We ran DFT-PBEsol on GaAl3PAs3 [Amm2] (-3% biaxial strain in the (001) plane) and found that its energy relative to the unstrained cell is 15.33 meV/atom and its mean in-plane stress, positive in tension is -3.776 GPa.
When zinc-blende BP (under +4.5% shear between [001] and [110]) is calculated with rSCAN, the energy relative to the unstrained cell is 14.63 meV/atom and the shear stress is 8.946 GPa.
When Zn3Se2Te [Imm2] (+1.5% biaxial strain in the (001) plane) is calculated with Stillinger-Weber (force field), the energy relative to the unstrained cell is 3.695 meV/atom and the mean in-plane stress, positive in tension is 1.568 GPa.
We ran DFT-HSE06 on Pd1 Ru1 Ti4 [P4/mmm] ((001) in-plane biaxial strain of -1%) and found that its energy relative to the unstrained cell is 2.519 meV/atom and its mean in-plane stress, positive in tension is -2.830 GPa.
When Ru5 Si4 Ta1 [P4/mmm] (under biaxial strain of +1.5% in the (110) plane, other dimensions fixed) is calculated with DFT-r2SCAN (remark: doubtful), the energy relative to the unstrained cell is 10.72 meV/atom.
We ran r2SCAN+D3(BJ) on S2 Se4 Sn3 [P-3m1] ((0001) in-plane biaxial strain of +3%) and found that its energy relative to the unstrained cell is 18.17 meV/atom and its mean in-plane stress, positive in tension is 3.672 GPa.
When Al1 Cl6 Cs2 Li1 [Fm-3m] (under biaxial strain of +2.25% in the (111) plane, other dimensions fixed) is calculated with DFT-PBEsol, the energy relative to the unstrained cell is 4.487 meV/atom and the mean in-plane stress, positive in tension is 1.204 GPa.
We ran DFT-PBEsol on Co4 P4 S3 Se1 [R3] (under biaxial strain of +2.4% in the (10-10) plane, other dimensions fixed) and found that its energy relative to the unstrained cell is 18.66 meV/atom and its mean in-plane stress, positive in tension is 8.990 GPa.
We ran DFT-PBEsol on cinnabar-type CdTe ((10-10) in-plane biaxial strain of +1.2%) and found that its energy relative to the unstrained cell is 1.879 meV/atom and its mean in-plane stress, positive in tension is 0.819 GPa.
When S1 Te1 [P1] ((001) in-plane biaxial strain of -3%) is calculated with DFT-PBEsol, the energy relative to the unstrained cell is 4.540 meV/atom and the mean in-plane stress, positive in tension is -1.015 GPa.
We ran rMS-RPBEl on wurtzite GaN (+2.4% strain along the [11-20] axis, no transverse cell relaxation) and found that its energy relative to the unstrained cell is 5.783 meV/atom and its uniaxial stress, positive in tension is 7.805 GPa.
When Ga1 In1 N2 [I-42d] ((001) in-plane biaxial strain of +0.5%) is calculated with DFT-r2SCAN, the energy relative to the unstrained cell is 0.334 meV/atom and the mean in-plane stress, positive in tension is 0.944 GPa.
We ran DFT-PBEsol on In2Al5As4P3 [R3m] (+0.5% biaxial strain in the (0001) plane) and found that its energy relative to the unstrained cell is 0.552 meV/atom and its mean in-plane stress, positive in tension is 0.758 GPa.
When B1 BaO (+1.6% strain applied along the [001] axis) is calculated with rigid-ion Morse (force field), the energy relative to the unstrained cell is 2.084 meV/atom and the uniaxial stress, positive in tension is 1.946 GPa.
We ran DFT-r2SCAN on scheelite-type BaWO4 [I41/a] ((001) in-plane biaxial strain of -3%) and found that its energy relative to the unstrained cell is 11.38 meV/atom and its mean in-plane stress, positive in tension is -3.741 GPa.
When Cs2 La2 S1 Se3 [P3m1] ((0001) in-plane biaxial strain of +1.5%) is calculated with PET-MAD-S 1.6 (machine-learned potential), the energy relative to the unstrained cell is 3.433 meV/atom and the mean in-plane stress, positive in tension is 1.022 GPa.
We ran SevenNet-0 (machine-learned potential) on As1 Pd1 Sb1 [Pmn21] (under biaxial strain of +1.6% in the (001) plane, other dimensions fixed) (remark: doubtful: it relaxed to a cell whose proportions differ from the given one's by over 8%) and found that its energy relative to the unstrained cell is 5.231 meV/atom and its mean in-plane stress, positive in tension is 2.344 GPa.
We ran DFT-r2SCAN on Al1 B1 Cu2 S4 [I-4] (under biaxial strain of +1.6% in the (001) plane, other dimensions fixed) and found that its energy relative to the unstrained cell is 5.497 meV/atom and its mean in-plane stress, positive in tension is 3.274 GPa.
When Al1 Ga2 In1 Sb4 [I-4] (+2% strain applied along the [110] axis) is calculated with DFT-PBEsol, the energy relative to the unstrained cell is 2.652 meV/atom and the uniaxial stress, positive in tension is 1.396 GPa.
When H1 Mg1 P1 Ra1 [P3m1] (under biaxial strain of +1% in the (0001) plane, other dimensions fixed) is calculated with rVV10+SOC, the energy relative to the unstrained cell is 1.822 meV/atom and the mean in-plane stress, positive in tension is 1.231 GPa.
We ran DFT-r2SCAN on Ag2 Cd1 S4 Zr1 [I-42m] ((100) in-plane biaxial strain of -0.5%) and found that its energy relative to the unstrained cell is 0.136 meV/atom and its mean in-plane stress, positive in tension is -0.177 GPa.
We ran MACE-MPA-0 (machine-learned potential) on Ag1 W5 [Cmmm] ((001) in-plane biaxial strain of +1%) and found that its energy relative to the unstrained cell is 3.993 meV/atom and its mean in-plane stress, positive in tension is 3.819 GPa.
We ran vdW-DF2 on Ru2RhNiAl4 [Pmm2] (-3% uniaxial strain along [100]) and found that its energy relative to the unstrained cell is 9.532 meV/atom and its uniaxial stress, positive in tension is -7.160 GPa.
When C1 Ge1 Si1 [P3m1] (-3% strain applied along the [0001] axis) is calculated with MACE-MPA-0 (machine-learned potential), the energy relative to the unstrained cell is 5.578 meV/atom and the uniaxial stress, positive in tension is -4.240 GPa.
We ran GAM on Ca1 Cu2 Ge1 Te4 [I-42m] ((100) in-plane biaxial strain of -0.8%) and found that its energy relative to the unstrained cell is 0.564 meV/atom and its mean in-plane stress, positive in tension is -0.277 GPa.
We ran DFT-r2SCAN on Sr2OI2 [Ibam] (+2% biaxial strain in the (100) plane, other dimensions held) and found that its energy relative to the unstrained cell is 5.635 meV/atom and its mean in-plane stress, positive in tension is 1.337 GPa.
We ran PET-OMat-S (machine-learned potential) on In3 Rh2 [P-3m1] (-1.6% strain applied along the [0001] axis) and found that its energy relative to the unstrained cell is 2.461 meV/atom and its uniaxial stress, positive in tension is -2.612 GPa.
When C1 F2 N2 Sr2 [P-3m1] (-1% strain applied along the [1-100] axis) is calculated with optB88-vdW, the energy relative to the unstrained cell is 0.362 meV/atom and the uniaxial stress, positive in tension is -0.686 GPa.
When Al1 P1 [P42/mnm] (under biaxial strain of +3% in the (100) plane, other dimensions fixed) is calculated with r2SCAN+D3(BJ)-ATM, the energy relative to the unstrained cell is 23.32 meV/atom and the mean in-plane stress, positive in tension is 5.550 GPa.
When Cl6 Ge1 Na2 Sn1 [R3] (-1.5% strain along the [1-100] axis, no transverse cell relaxation) is calculated with DFT (LDA), the energy relative to the unstrained cell is 0.498 meV/atom and the uniaxial stress, positive in tension is -0.430 GPa.
When Rb1 S2 Y1 [P63/mmc] (under biaxial strain of +2.25% in the (10-10) plane, other dimensions fixed) is calculated with DFT-r2SCAN, the energy relative to the unstrained cell is 8.970 meV/atom and the mean in-plane stress, positive in tension is 2.215 GPa.
We ran PET-OMAD-S (machine-learned potential) on Ir1 O2 [P42/mnm] (-1% strain applied along the [100] axis) and found that its energy relative to the unstrained cell is 0.305 meV/atom and its uniaxial stress, positive in tension is -0.867 GPa.